r2SCAN run on SrYPt2As2 [P63/mmc, hexagonal] finished: phonon-limited resistivity at 300 K = 32 μΩ cm
HSE06 + SOC run on Mg2ZnS3 [Cc, monoclinic], positive charge carriers (holes) finished: highest power factor over relaxation time (300 K) = 22 ×10¹⁰ W/(m K² s), highest power factor over relaxation time (600 K) = 52 ×10¹⁰ W/(m K² s), highest power factor over relaxation time (900 K) = 71 ×10¹⁰ W/(m K² s)
r2SCAN run on Li2SO4·H2O [P21, monoclinic] finished: refractive indices for light polarised (at θ = 59° from z and φ = 0° from x) = 1.465, refractive indices for light polarised (at θ = 31° from z and φ = 180° from x) = 1.482, refractive indices for light polarised (along b) = 1.496; vs observed: refractive index = 1.4722 (single crystal, at 404.7 nm, least principal value, 298 K)
r2SCAN run on Ni3PdSi4 [P21/m, monoclinic] finished: mean on site force constant (Ni) = 160 N/m, mean on site force constant (Pd) = 180 N/m, mean on site force constant (Si) = 161 N/m
r2SCAN run on Ba3CuPtO6 [C2/c, monoclinic] finished: highest phonon frequency = 596 cm-1, mean phonon frequency = 276 cm-1, Debye temperature of the mean phonon frequency = 529 K, widest phonon gap = 0 cm-1, zero point energy = 51.3 meV/atom, isochoric specific heat at 298 K = 0.300 J/(g K)
HSE06 + SOC run on TaMoN [P4/nmm, tetragonal] finished: undoped Seebeck coefficient with scattering by density of states (300 K) = 8 μV/K, undoped Seebeck coefficient with scattering by density of states (600 K) = 16 μV/K, undoped Seebeck coefficient with scattering by density of states (900 K) = 21 μV/K
r²SCAN+rVV10 run on MoO2F2 [Pmc21, orthorhombic] (remark: has imaginary modes; without LO-TO splitting) finished: highest zone-center phonon = 1030 cm⁻¹
r2SCAN run on SmMg2H7 [P41212] finished: largest longitudinal e = 0.00 C/m², largest longitudinal d = 0.0 pC/N, largest shear d = 0.6 pC/N, size of hydrostatic d = 0.0 pC/N, largest longitudinal g = 0.0 mV m/N, largest thickness coupling k2 = 0.0 %